Calculated properties

H-terminated Si(100)-(2×1), one H per dimer atom, etch step (*Si)2(*SiH)SiH + H2O(g) → (*Si)(*SiH)SiH(OH) + *SiH (H2O breaking the Si-Si back bond), cell area 1.18 nm² / ωB97M-V//r2SCAN+rVV10 with a CCSD(T) cluster correction (remark: r2SCAN+rVV10 missed its lab check on barriers) / activation energy E_a, referenced to the adsorbed state: 1.81 eV / E_TS − E_separated reactants: 1.57 eV / activation barrier in the reverse direction: 1.58 eV / largest cumulative energy rise between any state and a later one on the reaction pathway: 1.81 eV